{"formula": "trigonal In3AlN3Sb", "sg": "P3m1, #156", "xc": "DFT-LDA", "density of states within about 0.2 eV of the Fermi energy [states/eV per atom]": 0.207}
{"formula": "Al3CoNi", "sg": "P3m1", "case": "on the lattice of Al3NiPt", "xc": "r²SCAN", "density of states within about 0.2 eV of the Fermi energy [states/eV per atom]": 0.618, "arithmetic mean of the Voigt and Reuss shear moduli [GPa]": 74.18, "Young's modulus E in the Hill approximation [GPa]": 177.0, "elastic stiffness c11 [GPa]": 191.3, "elastic stiffness c12 [GPa]": 54.02, "elastic stiffness c13 [GPa]": 40.50}
{"formula": "CsMnOSe", "sg": "P4/nmm", "xc": "r2SCAN+rVV10", "remark": "not the ground state", "density of states within about 0.2 eV of the Fermi energy [states/eV per atom]": 0.845, "spin polarization ratio near the Fermi energy [%]": 99.79, "largest single-site spin moment (m_max) [μ_B]": 4.179}
{"formula": "tetragonal Mg5NiIn", "sg": "P4/mmm, #123", "case": "biaxially strained by -0.75% in the (001) plane", "xc": "DFT-LDA", "density of states within about 0.2 eV of the Fermi energy [states/eV per atom]": 0.399}
{"formula": "hexagonal Fe6AlGe", "sg": "P-6m2, #187", "case": "ferromagnetic", "xc": "HISS", "density of states within about 0.2 eV of the Fermi energy [states/eV per atom]": 0.268, "spin polarization ratio near the Fermi energy [%]": -19.36, "largest single-site spin moment (m_max) [μ_B]": 2.975}
{"formula": "TiCoNiCu", "sg": "Pmmm", "xc": "GGA-PBEsol", "density of states within about 0.2 eV of the Fermi energy [states/eV per atom]": 0.243, "average band velocity magnitude at EF [10⁵ m/s]": 2.931, "arithmetic mean of the Voigt and Reuss shear moduli [GPa]": 102.8, "Young's modulus E in the Hill approximation [GPa]": 264.7, "ν_VRH": 0.287, "longitudinal wave speed cL in a polycrystal [km s⁻¹]": 6.435}
{"formula": "tetragonal InBi", "sg": "P4/nmm, #129", "case": "+2% strain along the [110] axis, no transverse cell relaxation", "xc": "r²SCAN", "remark": "doubtful: the k-mesh, or the interpolation on it, may be too coarse", "density of states within about 0.2 eV of the Fermi energy [states/eV per atom]": 0.241, "average band velocity magnitude at EF [10⁵ m/s]": 5.849}
{"formula": "tetragonal Sc4Fe2O", "sg": "I4/mmm, #139", "case": "cell parameters taken from Sc4Ga2O", "xc": "r²SCAN", "density of states within about 0.2 eV of the Fermi energy [states/eV per atom]": 0.831, "spin polarization ratio near the Fermi energy [%]": -21.88, "largest single-site spin moment (m_max) [μ_B]": 2.792}
{"formula": "tetragonal NbW4Mo5", "sg": "P4/mmm, #123", "case": "+1% [001] uniaxial strain", "xc": "SCAN+rVV10", "remark": "doubtful", "density of states within about 0.2 eV of the Fermi energy [states/eV per atom]": 0.574}
{"formula": "monoclinic HfPd2Se6", "sg": "C2/m, #12", "xc": "r2SCAN+SOC", "density of states within about 0.2 eV of the Fermi energy [states/eV per atom]": 0.103}
{"formula": "tetragonal CrRuFe2", "sg": "P4/mmm, #123", "case": "+1.6% [110] uniaxial strain", "xc": "GGA-PBEsol", "remark": "doubtful", "density of states within about 0.2 eV of the Fermi energy [states/eV per atom]": 1.156, "average band velocity magnitude at EF [10⁵ m/s]": 3.369, "spin polarization ratio near the Fermi energy [%]": -30.94, "largest single-site spin moment (m_max) [μ_B]": 1.330, "strain-induced change in total energy [meV atom⁻¹]": 3.401, "applied uniaxial stress (σ > 0 for tension) [GPa]": 6.016}
{"formula": "trigonal NbMoMgC", "sg": "P-3m1, #164", "xc": "GGA-PBEsol", "density of states within about 0.2 eV of the Fermi energy [states/eV per atom]": 0.643, "arithmetic mean of the Voigt and Reuss shear moduli [GPa]": 89.57, "Young's modulus E in the Hill approximation [GPa]": 220.0, "elastic stiffness c11 [GPa]": 285.1, "elastic stiffness c12 [GPa]": 83.14, "elastic stiffness c13 [GPa]": 68.79}